Calculated properties

crystal  space group  case  functional  remark  r2SCAN final-state (FS) energy of H2O split into neighbouring adsorbates [eV]
Ni2Pt9CuZn3Al  P4/mmm  (101) surface  r²SCAN  on the NiPt5ZnAl side of (101), O next to Al and Ni, H to Pt  -0.90
(0001)-oriented Ta2HgC surface  P-3m1  -  r²SCAN  on (0001), next to Hg  1.01
(001)-oriented ordered PbMg0.5Zn3.5SnO4 surface  P1  -  r²SCAN  on the MgO side of (001), O next to Mg, H to O  -1.57
(100)-oriented MgTi3N surface  Pm-3m  -  r²SCAN  on the MgTi side of (100), next to Mg and Ti  -2.55